Simulation summary

## [Ru(C2H3O2)3(H2O)3] in aqueous solution, octahedral, doublet, ligand bound by 3 carboxyl O; ligand, in any protonation state: acetate
B3LYP-D4/C-PCM with 12 explicit outer waters results
mean bond length from Ru to the ligand's carboxyl O: 2.044 Å
mean bond length from Ru to water: 2.069 Å
number of hydrogen bonds donated to the outer waters: 3
number of hydrogen bonds accepted from the outer waters: 6